Calculated properties

wurtzite aluminum nitride, Ta_Al, charge +1, spin 1/2, about Cs symmetry | PBEsol on HSE06 geometries | net spin on all the Al atoms: 0.15 electrons | net spin on all the N atoms: 0.25 electrons | net spin on all the Ta atoms: 0.60 electrons
GeSe in non-crystalline form, reaction Ge-Ge + H2 → Ge-H + H-Ge of one molecule with one Ge-Ge bond, at one 2.52 Å bond picked as typical, with the attacked Ge bonded to 4 Ge, and the leaving Ge to 2 Se and 2 Ge at angles of 85°, 114° and 120° to the bond, before the molecule comes | r2SCAN+rVV10 (remark: a learned potential made the glass) | Bader charge of the attacked Ge: 0.08 e | Bader charge of the leaving Ge: 0.54 e
adsorbed HCl + adsorbed O → adsorbed OH + adsorbed Cl over Rh(100) | harmonic transition-state theory on r2SCAN+rVV10//rev-vdW-DF2 (remark: the same calculation in rev-vdW-DF2 missed its lab check on barriers; no saddle, as the path falls straight to the products; a reactant or product has no intact minimum) | log10 of the backward rate constant in s⁻¹ (300 °C, per site at unit coverages): -2.6
Si3H8 adsorbed on a Co/Si-terminated CoSi(100) slab already carrying 1.3 iPr-amd per nm², 1.56 nm² cell, iPr-amd: N,N'-diisopropylacetamidinate | r2SCAN+rVV10//rev-vdW-DF2 (remark: the same calculation in rev-vdW-DF2 missed its lab check on clean surfaces; an adsorbate has partly split; an adsorbed state may be short-lived; it may split as it lands; the slab's lower magnetic state isn't used; the clean surface's cell may differ in width) | change in adsorption energy from the clean surface (positive if weaker): 0.28 eV
bare MgO(100), recoil ejection of Mg from the surface, kick 50° from the outward normal at a random open azimuth to the Mg atom, which has 5 Mg-O bonds to the surface and lies 0.04 Å below the highest atom, 1.41 nm² cell at 0 K, one trajectory after a recoil of 18.21 eV | r2SCAN molecular dynamics | force pulling the Mg back (at 6.9 fs): 0.59 eV/Å | force pulling the Mg back (at 13.82 fs): -0.10 eV/Å | force pulling the Mg back (at 20.59 fs): 2.55 eV/Å | force pulling the Mg back (at 28.21 fs): 3.44 eV/Å | force pulling the Mg back (at 36.98 fs): 2.63 eV/Å | force pulling the Mg back (at 47.12 fs): 2.34 eV/Å
baddeleyite (zirconium dioxide), (C_O + Cl_O) complex, charge 0, spin 1/2, on the O site with 4 Zr at a mean 2.21 Å and the O site with 3 Zr at a mean 2.09 Å, about C1 symmetry, nucleus: Cl with 3 Zr at 2.43 to 2.58 Å, 1 C at 2.49 Å and 3 O at 2.67 to 2.78 Å, part of the defect, 2.49 Å from the atom with the most spin | HSE (remark: this charge is never the stable one) | quadrupole coupling eQVzz/h of ³⁵Cl: 13.0 MHz | field-gradient asymmetry η: 0.71 | net spin on the atom (in its Voronoi cell): 0.093 electrons | net s spin on the atom (in its PAW sphere): 0.008 electrons | net p spin on the atom (in its PAW sphere): 0.058 electrons | net d spin on the atom (in its PAW sphere): 0.009 electrons
clean rutile TiO2 (110) surface, ordered monolayer of the thiol C6H5F9S (R-SH → RS* + H*, R = 1H,1H,2H,2H-perfluorohexyl, H* on a surface anion), 3.49 molecules per nm², 2 per cell | rev-vdW-DF2 (remark: this kind of calculation missed its lab check; sensitive to the slab's thickness; such changes were mostly too negative; protons moved, so the layer isn't quite the equation's product) | change in work function on coating (the step in the vacuum level, with no band bending): 0.14 eV
tungsten disilicide (WSi2) [I4/mmm], N_i diffusion, at the highest saddle for diffusion within the (001) plane, N next to 2 Si and 2 W | r²SCAN | vibrational energy ħω of N in the fixed host (lower of two modes across the path): 86 meV | vibrational energy ħω of N in the fixed host (higher of two modes across the path): 102 meV
polar orthorhombic hafnia [Pca2_1], (C_O + Si_Hf) complex, charge -2, at a 4-fold site of O, C1 symmetry | RPBE at r2SCAN's lattice | mean distance from Si to 2 O neighbours (for the defect's Si): 1.711 Å | bond length C-Si (at the defect): 1.842 Å
reaction Mo(CH2CHCH2)Cp(CO)2* → Mo(CH2CHCH2)(CO)2* + (Cp)* on Mo(110) precovered with 4.6 O per nm², 1.75 nm² cell | r2SCAN+rVV10//rev-vdW-DF2 (remark: the same calculation in rev-vdW-DF2 missed its lab check on clean surfaces' barriers; the barrier may be too high, as the path starts above the reactants' lowest state; DFT didn't follow the whole path) | activation barrier from the adsorbed reactant: 2.40 eV
cubic yttria [Ia-3], (Ca_Y + Ge_Y) complex, charge +2, spin 1, on the Y site with 6 O at a mean 2.28 Å and the Y site with 6 O at a mean 2.28 Å, about C1 symmetry, nucleus: O with 4 Y at 2.20 to 2.36 Å, 2.76 Å from the atom with the most spin | HSE | principal ¹⁷O hyperfine value (smallest in size): -1.02 MHz | principal ¹⁷O hyperfine value (middle in size): -1.08 MHz | principal ¹⁷O hyperfine value (largest in size): -18.0 MHz | core-polarization part of the isotropic ¹⁷O hyperfine coupling: 4.77 MHz
missing O atom near the interface of a SiO2 film on Si(001), 3.1 Å into the amorphous SiO2 from interface 2, at a site bonded to 2 Si | TASK (remark: one site in one model; one charge is only metastable; the carrier is trapped on other atoms nearby; its rebonding leaves an atom further out short of a bond; the defect moves or rebonds away from this site; not converged with the cell's size; the same calculation in HSE06 missed its lab check) | transition level above valence band of Si (+2/+1): -0.69 eV
CH4 adsorbed on Ni/Si-terminated NiSi(111) precovered with 5.2 CH3 per nm², 1.16 nm² cell | r2SCAN+rVV10//rev-vdW-DF2 (remark: the same calculation in rev-vdW-DF2 missed its lab check on clean surfaces) | adsorption energy (negative if bound): -0.17 eV | change in adsorption energy from the clean surface (positive if weaker): -0.01 eV
SiH2I2* → SiH2I* + I* on CsCl-type RuSi(110), Ru/Si termination, 6.2 CO per nm² precoverage, 0.97 nm² cell | harmonic transition-state theory on rev-vdW-DF2 (remark: this method missed its lab check on clean surfaces' barriers; it may split as it lands; the saddle has no imaginary mode on a rigid slab) | log10 of the forward rate constant in s⁻¹ (200 °C): -0.7 | log10 of the forward rate constant in s⁻¹ (300 °C): 1.6 | log10 of the forward rate constant in s⁻¹ (400 °C): 3.2
ferroelectric Pca2_1 Hf0.5Zr0.5O2(001) film sandwiched between Ti-terminated TiN(111) electrodes under short-circuit conditions, 8 cation planes thick, ordered alloy, rock-salt TiN strained to fit the film, abrupt single-domain model, polarization counted from cubic fluorite, with Mo in place of the metal of the electrode's first plane at its top interface, polarized away from the top interface, planes counted from the interface that the polarization points away from | r2SCAN+rVV10 (remark: not checked against measurements; the film became distorted at an interface) | mean cation Bader charge in cation plane 1: 2.38 e | mean cation Bader charge in cation plane 2: 2.67 e | mean cation Bader charge in cation plane 3: 2.67 e | mean cation Bader charge in cation plane 4: 2.67 e | mean cation Bader charge in cation plane 5: 2.67 e | mean cation Bader charge in cation plane 6: 2.64 e
zinc-blende SiGe [F-43m], Ga on Si's site next to a vacancy of Ge, an ordered alloy, net spin 0 μB at charge +1 and 1 μB at charge 0 | HSE (remark: the same atoms are lower as another defect; such values missed their lab check) | relaxation energy (charge +1, from the geometry of charge 0): 0.12 eV | Huang Rhys factor (charge +1, from the geometry of charge 0): 12 | effective phonon energy (charge +1, along the +1/0 configuration coordinate): 10 meV | relaxation energy (charge 0, from the geometry of charge +1): 0.13 eV | Huang Rhys factor (charge 0, from the geometry of charge +1): 15 | effective phonon energy (charge 0, along the +1/0 configuration coordinate): 9 meV
tetragonal (P42/nmc) ZrO2 with Na on 6.25% of the cation sites and compensating vacancies on 4.69% of the O sites, stress-free, one quasi-random Zr30Na2O61 cell | r2SCAN+rVV10 | mean Bader charge of Na: 0.88 e | mean Bader charge of Zr: 2.69 e | mean Bader charge of O: -1.35 e
interstitial H near the SiO2/Si0.5Ge0.5(001) interface, with the Si0.5Ge0.5 strained to Si, 5.4 Å into the amorphous SiO2 from interface 1, bonded to 1 O at charge +1, bonded to 1 Si at charge -1 | r²SCAN (remark: one site in one model; one charge is only metastable; its depth differs with its charge; the same calculation in HSE06 missed its lab check) | transition level above valence band of Si0.5Ge0.5 (+1/0): 0.63 eV | transition level above valence band of Si0.5Ge0.5 (0/-1): -0.35 eV
hydroxylated rutile SnO2(110) with 4.7 terminal OH and 4.7 μ-OH per nm², reaction O-H* + ZnEt2 → O-ZnEt* + C2H6 (first ligand exchange), 1.29 nm² cell | HSE06-D3(BJ)//r2SCAN+rVV10 (remark: not checked against measurements; charge probably enters the slab's conduction band, so it's sensitive to the k-mesh and method; its electronic state is in doubt; sensitive to the slab's thickness; the path was followed in a higher electronic state; the surface has already gained unpaired spins) | adsorption energy before reaction (negative if bound): -0.71 eV
amorphous InGaZnO4 of low density (5.53 g/cm³), Ga atom (neighbours O at 1.85, 1.87, 1.91, 1.97 and 2.10 Å; nearest metal Zn at 2.71 Å; 2.73 Å from the defect) at interstitial H (charge +1; as a hydroxyl; nearest metals Zn at 2.4 Å, Ga at 2.7 Å, Zn at 2.8 Å, Ga at 2.8 Å and Zn at 2.9 Å) | HSE06 on r2SCAN geometries (remark: such values missed their lab check; a learned potential made the glass; the sign means little, as η is near 1) | quadrupole coupling C_Q of ⁷¹Ga: -14.8 MHz | field-gradient asymmetry η: 0.95
intermediate of the gas-phase oxidative addition Ir(C2H4)Cp + CH4 → IrH(C2H4)(CH3)Cp, singlet, with both the old and the new bonds | ωB97M-V//ωB97X-D3(BJ) (remark: not checked against measurements) | enthalpy at 298 K relative to the separated reactants: -32.6 kJ/mol
low-cristobalite SiO2 (101) facet carrying trimethylsilyloxy groups at 2.4/nm² and OH at 2.4/nm², C atom (in C10H10Ni; bonded to H, 2 C and Ni; one of 8 alike) of reacted NiCp2 (turned into C11H13Ni (with CH3 from the slab, on Si)), coverage 0.61 per nm² | r2SCAN+rVV10 (remark: one of several forms of this termination; other products may be lower) | bond length C-H: 1.08 Å | shortest bond length C-C: 1.42 Å | longest bond length C-C: 1.43 Å | bond length C-Ni: 2.07 Å | height above the adsorbate-free surface's top heavy atom: -0.4 Å
amorphous indium gallium zinc oxide with an atomic ratio of In:Ga:Zn = 1:3:6, O atom (neighbours Ga at 1.84 Å (which has 4 O), Zn at 1.93 Å (4 O), In at 2.21 Å (6 O); 3.0 Å from the defect) at an O vacancy (charge +2; the missing O was bonded to 1 Ga and 3 Zn; nearest metals Zn at 2.0 Å, Zn at 2.0 Å, Ga at 2.2 Å, Zn at 2.8 Å and Ga at 3.0 Å), 1 eV broadening, energy scale calibrated to ZnO's measured peak | r2SCAN with a full core hole (remark: such values missed their lab check; a learned potential made the glass; includes a lasting rearrangement of the glass) | onset of the O K-edge absorption (where the cross-section reaches 0.25 Mb): 531.67 eV | centroid of the O K-edge absorption (over 528 to 548 eV): 538.57 eV | peak energy of the O K-edge absorption (1st of 3 peaks): 533.3 eV | peak energy of the O K-edge absorption (2nd of 3 peaks): 537.3 eV | peak energy of the O K-edge absorption (3rd of 3 peaks): 544.7 eV
a-GaZnO (Ga:Zn = 5:1), H that isn't a hydroxyl's at an O vacancy holding one H (charge 0; with one electron trapped on metals) | LAK on r2SCAN geometries (remark: not checked against measurements; a learned potential made the glass; such forms are almost never the stable ones; some sites may ionize in a larger cell; some sites aren't minima in HSE06) | isotropic ¹H hyperfine coupling (mean over the 8 sites where it's bonded to 1 Ga and 1 Zn): 101 MHz
gaseous SiMeI, name: iodo(methyl)silicon | G0W0@ωB97X-D3(BJ)//ωB97X-D3(BJ) | binding energy of occupied level 1 (counted from the highest, with levels of like energy grouped): 8.8 eV | binding energy of occupied level 2 (counted from the highest, with levels of like energy grouped): 10.0 eV | binding energy of occupied level 3 (counted from the highest, with levels of like energy grouped): 11.5 eV | binding energy of occupied level 4 (counted from the highest, with levels of like energy grouped): 14.7 eV | binding energy of occupied level 5 (counted from the highest, with levels of like energy grouped): 15.6 eV
otherwise H-passivated Si(001)-(2×1) surface, band of the umbrella of GeH3 bonded to Ge (one mode per cell) at the reacting site after the step Ge2H6(g) → Ge2H5* + H* (at the two atoms of one dimer (bare Si and bare Si)), 2.4 nm² cell | GGA-PBEsol (remark: not checked against measurements; the product may have lower forms; rough, from few k-points) | infrared intensity (per cell, summed over both in-plane directions): 260 km/mol
pristine InP (110) facet, O atom (bonded to C, and to In of the surface; accepting an H bond from O) of intact adsorbed hexafluoroacetylacetone (enol), coverage 0.68 per nm² | r2SCAN ΔSCF on r2SCAN+rVV10 geometries (remark: its lab check passed, but had no case like this) | core-level O 1s binding energy (from the vacuum level of the adsorbate-free surface, calibrated to one measured line): 536.09 eV
CH3O* on Ir(211) at an acac precoverage of 1.6 nm⁻², 1.82 nm² cell, acac: acetylacetonate | optB88-vdW//rev-vdW-DF2 (remark: the same calculation in rev-vdW-DF2 missed its lab check on clean surfaces; the layer has a lower arrangement that the search missed; the search may have missed a lower arrangement of the layer) | formation energy (against CH4(g), H2O(g) and H2(g)): 0.25 eV
hydroxylated α-Al2O3(0001), with 15.3 bridging OH per nm², C atom (in a molecule with no bond to the surface; bonded to 3 H and Pt; one of 3 alike) of intact adsorbed Pt(MeCp)Me3, coverage 0.73 per nm² | r2SCAN ΔSCF on r2SCAN+rVV10 geometries (remark: not checked against measurements) | core-level C 1s binding-energy shift (relative to C bonded to 3 H and Pt in gaseous Pt(MeCp)Me3): -0.66 eV | initial-state part of the C 1s shift (relative to C bonded to 3 H and Pt in gaseous Pt(MeCp)Me3): -0.05 eV | final-state (screening) part of the C 1s shift (relative to C bonded to 3 H and Pt in gaseous Pt(MeCp)Me3): -0.61 eV
Mg/Ge co-doped zinc-blende GaN (4.17% Mg and 4.17% Ge, as fractions of cation sites), stress-free, one quasi-random Ga44Mg2Ge2N48 cell | HSE06 on r2SCAN+rVV10 geometries (remark: this method missed its lab check) | theoretical band gap (counting any defect levels): 2.76 eV
titanium monosilicide (TiSi) [Pnma], silicon diffusion via vacancies, self-diffusion, axes b < c < a | r²SCAN (remark: not checked against measurements; activation energies built on it missed their lab check) | migration barrier (in all three dimensions): 2.91 eV
a-GaZnO (Ga:Zn = 1:5), Zn atom (bonded to 4 O; 3.73 Å from the defect) at an O vacancy holding one H (charge -1; as H on metal; the missing O was bonded to 4 Zn; nearest metals Zn at 1.6 Å, Zn at 1.7 Å, Zn at 1.7 Å, Zn at 2.2 Å and Zn at 3.5 Å) | r²SCAN (remark: such values missed their lab check; a learned potential made the glass; metals trap two of the electrons, and in HSE06 such forms are almost never as stable as charge +1) | quadrupole coupling C_Q of ⁶⁷Zn: 17.0 MHz | field-gradient asymmetry η: 0.80